Calculated properties

| Compound | Space group | System | Functional | Remark | Result |
|---|---|---|---|---|---|
| tetragonal silicon disulfide | #122 | (110) facet | band alignment in G0W0 (on r2SCAN's bands) | about 0.6 eV less on a face of like energy | ionisation energy by G0W0 8.60 eV |
| KWSbO6 | Ima2 | (100) surface | band alignment in G0W0 (on r2SCAN's bands) | a learned potential puts a cut that couldn't be used 0.13 J/m² lower | ionisation energy by G0W0 8.41 eV; electron affinity by G0W0 3.36 eV; margin for making hydrogen at pH 7 by G0W0 0.66 eV; margin for making oxygen at pH 7 by G0W0 3.16 eV; limiting margin for splitting neutral water by G0W0 at the most stable face 0.66 eV |
| Sc2GeTe4 | C2/m | (100) surface | band alignment in G0W0 (on r2SCAN's bands) | - | ionisation energy by G0W0 5.39 eV; electron affinity by G0W0 at the most stable face 4.40 eV |
| sillenite Bi12TiO20 | - | (110) facet | band alignment in G0W0 (on r2SCAN's bands) | about 0.3 eV less on a face of like energy | ionisation energy by G0W0 6.43 eV; electron affinity by G0W0 at the most stable face 2.76 eV |
| trigonal Bi4SiTe7 | #164 | (0001) facet | band alignment in G0W0 (on r2SCAN's bands) | - | ionisation energy by G0W0 5.56 eV; electron affinity by G0W0 at the most stable face 4.59 eV |
| SrEr2O4 | Pnma | (001) surface | band alignment in G0W0 (on r2SCAN's bands) | 4f levels left out | ionisation energy by G0W0 6.99 eV; electron affinity by G0W0 0.82 eV; margin for making hydrogen at pH 7 by G0W0 3.21 eV; margin for making oxygen at pH 7 by G0W0 1.73 eV; limiting margin for splitting neutral water by G0W0 at the most stable face 1.73 eV |
| monoclinic ordered Bi2Te0.5S2.5 | #12 | (001) facet | band alignment in G0W0 (on r2SCAN's bands) | - | ionisation energy by G0W0 6.39 eV; electron affinity by G0W0 at the most stable face 5.33 eV |
| monoclinic Hg2Sb3Cl | #15 | (110) facet | band alignment in G0W0 (on r2SCAN's bands) | - | ionisation energy by G0W0 5.73 eV; electron affinity by G0W0 at the most stable face 4.63 eV |
| tetragonal NdZnSbO | #129 | (102) facet | band alignment in G0W0 (on r2SCAN's bands) | 4f levels left out | ionisation energy by G0W0 4.33 eV; electron affinity by G0W0 3.42 eV |
| tetragonal Ca2SbH | #129 | (001) facet | band alignment in G0W0 (on r2SCAN's bands) | - | ionisation energy by G0W0 3.92 eV; electron affinity by G0W0 2.40 eV; barrier for holes from InP by G0W0 at the most stable face -2.06 eV; limiting barrier from InP by G0W0 -2.06 eV; barrier for electrons from InP by G0W0 at the most stable face 2.13 eV |
| monoclinic AuIrSe4 (gold iridium selenide) | #10 | (11-1) facet | band alignment in G0W0 (on r2SCAN's bands) | - | ionisation energy by G0W0 6.03 eV; electron affinity by G0W0 5.47 eV |
| InAsS4 | I-4 | (001) surface | band alignment in G0W0 (on r2SCAN's bands) | - | ionisation energy by G0W0 7.59 eV; electron affinity by G0W0 4.15 eV |